DFT results

interstitial O in a stack of amorphous HfO2 between TiN(001) electrodes, 3.2 Å inside the electrode from interface 1, 8.6×10¹³ per cm² | DFT-HSE06 (remark: one site in one model; not checked against measurements) | formation energy at the electrode's Fermi level (against O2 molecules) 1.66 eV
H at O's lattice site in an m-ZrO₂(010) stack between TiN(001) electrodes, interface 1, 1.8 Å from the electrode's outermost plane, site bonded to 1 Ti and 2 Zr, 9.2×10¹³ /cm² | LAK (remark: one site in one model; not checked against measurements) | formation energy at the electrode's Fermi level (against H2 molecules and O2 molecules) 5.07 eV
La occupying one Ti lattice site in an orthorhombic-phase Hf₀.₅Zr₀.₅O₂ stack with TiN(111) top and bottom electrodes and excess O at an areal density of 5.6 nm⁻², interface 1, electrode-side interfacial plane, coordination 3 N + 3 O, 6.3×10^13 cm^-2 | DFT-HSE06 (remark: one site in one model; run without spin; a hybrid's energy for a metal is a doubtful reference; not checked against measurements) | formation energy at the electrode's Fermi level (against double hcp La and hcp Ti) 2.29 eV